Simulation summary

We ran r2SCAN+rVV10 on the reaction SiH4(g) + Cl* → H* + SiH3Cl(g) (exchange with a surface group; the two bonds swap partners) at a surface Si atom on chlorine-terminated Si(001)-2×1 surface, in-plane strain +3.0% (positive = tensile) (lateral cell area of 2.51 nm²) and found that its new H-Si bond length in the product is 1.49 Å.
When the reaction SiH2* → SiH* + H* (decomposition of an adsorbed fragment; the group's H moves to a surface Si atom that is two bonds from its site) bridging the two atoms of one dimer (Si and Si) on otherwise adsorbate-free Si(001) 2×1 surface with one Ge atom in the subsurface directly under the adsorption site (lateral cell area of 2.36 nm²) is calculated with r2SCAN+rVV10 (remark: the path was followed in a higher electronic state), the new H-Si bond length in the product is 1.49 Å.